First-principles data

With r2SCAN ΔSCF on r2SCAN+rVV10 geometries, we obtain for a C atom (in a molecule with no bond to the surface; bonded to 2 H, O and C; one of 3 alike) of intact adsorbed B(OEt)3 on α-cristobalite SiO2(101) surface with 4.9 single silanol groups per nm² (surface coverage 0.61 nm⁻²) (remark: its lab check passed, but had no case like this) a C 1s BE (vs. E_vac of the adsorbate-free surface, one-point calibration to experiment) of 292.45 eV.